[r²SCAN] (10-14) GaCaGe surface (P6_3/mmc, No. 194), Ga termination above Ge, Ge, Ga and 4 Ca: outer atoms move out from slab middle (Ga) = -0.33 Å
[r²SCAN] (010) Cr2Ag2GeS6 surface (C2/m, No. 12), half a layer of GeS2 termination above AgCr: outer atoms move out from slab middle (S) = 0.24 Å, outer atoms move out from slab middle (Ge) = -0.42 Å
[r2SCAN+U] (100) V2Ni2SrO8 surface (I4_1cd, No. 110), V termination above O: outer atoms move out from slab middle (V) = -1.32 Å
[r²SCAN] (110) HfCa2S4 surface (Cmmm, No. 65), half a layer of Ca termination above S: outer atoms move out from slab middle (Ca) = -0.40 Å
[r2SCAN+U] (010) MnMgGe2O6 surface (C2/c, No. 15), MgO2 termination above MnGe2O2: outer atoms move out from slab middle (Mg) = -0.30 Å, outer atoms move out from slab middle (O) = -0.03 Å
[r²SCAN] Ca3Al3SbSi2O14 (P321), (10-10) surface, ending in O over Ca: outer atoms move out from slab middle (O) = -0.10 Å
[r2SCAN+rVV10] Ag2BeSnTe4 (I-42m), (110) surface, ending in half a plane of Ag over Te: outer atoms move out from slab middle (Ag) = -1.35 Å
[r2SCAN+rVV10] (001) RuPr3I3 surface (P2_1/m, No. 11), 2 I termination above Pr: outer atoms move out from slab middle (I) = 0.03 Å
[r²SCAN] Ba5Nb4O15 (P-3m1), (0001) surface, ending in Ba over 3 O: outer atoms move out from slab middle (Ba) = -0.24 Å
[r²SCAN] (110) MgO surface, half a layer of MgO termination above MgO: outer atoms move out from slab middle (Mg) = -0.17 Å, outer atoms move out from slab middle (O) = -0.07 Å
[r²SCAN] Ba2B2O5 (P21/c), (001) surface, ending in O over Ba: outer atoms move out from slab middle (O) = 0.00 Å
[r2SCAN+rVV10] (0001) CuSr surface (P6_3/mmc, No. 194), Sr termination above 2 Cu: outer atoms move out from slab middle (Sr) = -0.03 Å
[r²SCAN] (100) NbTa9O25 surface (I-4, No. 82), half a layer of O termination above TaO: outer atoms move out from slab middle (O) = -0.11 Å
[r2SCAN+rVV10] (01-13) MgBr2 surface (P-3m1, No. 164), Br termination above Mg: outer atoms move out from slab middle (Br) = -0.05 Å
[r²SCAN] (100) monoclinic CsHSO4 surface, O termination above H: outer atoms move out from slab middle (O) = 0.01 Å
[r²SCAN] (10-12) SnCaTeO6 surface (P-31c, No. 163), 2 O termination above O: outer atoms move out from slab middle (O) = -0.04 Å